tetragonal ordered Rb0.5Na0.5LiSe (space group P4mm, #99), fixed RbNaLi2S2 cell / HSE12 / theoretical smallest direct gap: 3.440 eV
cubic AuGeSb (space group P2_13, #198) / HSE / lowest optical phonon at the zone centre (negative if imaginary): 56.67 cm⁻¹
rhombohedral Cu3S2Se (space group R3m, #160) / r²SCAN / energy of formation: -0.25 eV/atom
orthorhombic Ti3Se (space group Cmcm, #63), fixed Ti3S cell / r²SCAN (remark: without LO-TO splitting) / top optical phonon: 354 cm-1
RbLiBr2 (space group Immm), +1.5% uniaxial strain along [100], other dimensions held / r²SCAN / mean distance to the nearest neighbour: 2.769 Å / shortest distance from Br to its first shell of neighbours: 2.507 Å / longest distance from Br to its first shell of neighbours: 2.594 Å
In2LuAlS6 (space group R3) / MACE-MPA-0+D3(BJ) (machine-learned potential) / volume: 20.8 Å³/atom
monoclinic In2ZnHfN4 (space group Pm, #6) / GGA-PBEsol / volume: 14.4 Å³/atom
tetragonal Li2ZnAsS4 (space group I-42m, #121) / GGA-PBEsol / lowest optical phonon at the zone centre (negative if imaginary): 62.62 cm⁻¹
Li2ScYSe4 (space group P2/m) / PET-MAD-S 1.6 (machine-learned potential) / volume: 21.8 Å³/atom
rhombohedral ordered Sc0.5Al0.5YN2 (space group R-3m, #166) / PET-MAD-S 1.6 (machine-learned potential) / elastic constant C44: 122.1 GPa / Poisson's ratio (Hill average): 0.239 / longitudinal speed of sound in a polycrystal: 7.877 km/s / transverse speed of sound in a polycrystal: 4.614 km/s / elastic Debye temperature: 662.0 K
LaPdGa2Al4 (space group P4/mmm) / r²SCAN / energy of formation: -0.67 eV/atom
monoclinic ordered In0.5Al0.5S0.5Te0.5 (space group Pm, #6) / PET-OMAD-S+D3(BJ) (machine-learned potential) / volume: 23.5 Å³/atom
tetragonal ordered SrGe0.5Si0.5N2 (space group I-4, #82) / PET-OMAD-S+D3(BJ) (machine-learned potential) / volume: 13.2 Å³/atom
Zr4SnC2Sb (space group P-6m2) / GGA-PBEsol / phonon-limited resistivity at 300 K: 25.0 μΩ cm
Nb2Ga3Pd3 (space group C222) / r²SCAN / energy of formation: -0.30 eV/atom
trigonal Mg3CdZn2S6 (space group P3m1, #156) / r²SCAN / energy of formation: -1.29 eV/atom
orthorhombic ordered Zr0.5Ti2.5O (space group Imm2, #44) / r²SCAN (remark: doubtful: the cells may differ in a second way, such as a distortion that only some of them made, so their differences needn't come from the stated change) / mean distance from Ti to its 2 nearest neighbours: 2.069 Å
cubic CaSiF6 (space group Fm-3m, #225) / HSE / mean electron mass: 0.63 m_e
chalcopyrite-type CuPN2, ε_[110] = +0.75%, uniaxial / GGA-PBEsol / theoretical smallest direct gap: 2.004 eV
tetragonal KGaS2 (space group I4/mcm, #140) / r2SCAN-L / energy of formation: -1.16 eV/atom
tetragonal Ta2CrIr (space group P4/mmm, #123), -2.4% (001) biaxial strain / PET-OMAD-S (machine-learned potential) / volume: 14.9 Å³/atom
RhCu2In (space group P4/mmm) / SevenNet-l3i5 (machine-learned potential) / lowest optical phonon at the zone centre (negative if imaginary): 105.9 cm⁻¹
orthorhombic CuIrNi2Al4 (space group Pmm2, #25) / r²SCAN / electron-phonon coupling constant λ: 0.276 / electrons' mean free path at 300 K: 15.66 nm
rhombohedral Cd3MnSe4 (space group R3m, #160) / DFT-LDA (remark: not the ground state) / volume: 26.5 Å³/atom